Calculated properties

With DFT-r2SCAN, we obtain for Ru₂Si (Pnma) (remark: not checked against measurements) a ballistic conductance per cross-sectional area of the bulk crystal for [100] transport at 300 K of 0.501 ×10¹⁵ S/m².
With PBEsol on rescaled r²SCAN geometries, we obtain for Au (Fm3̄m) (remark: not checked against measurements) a ballistic conductance per cross-sectional area of the bulk crystal for [110] transport at 300 K of 0.918 ×10¹⁵ S/m².